DFT results

| crystal | system | method | Sn-O bond distance (bond to the leaving group) [Å] | imag. freq. (abs. value) [1/cm] | Sn-F distance (forming bond) [Å] | angle between the forming bond and the leaving-group bond [deg] |
|---|---|---|---|---|---|---|
| the second transition state in the aqueous cleavage of the Sn-O bond of Sn(OH)3-OSn(OH)3 (a cluster model of SnO2) by HF2⁻ with NH4⁺ | 3 further explicit waters, etchant at 1 mol/L, its parts already together, a path on which the metal first binds the new group; at this point: Sn-F forms | B3LYP-D4/C-PCM | 2.061 | 90 | 3.033 | 76 |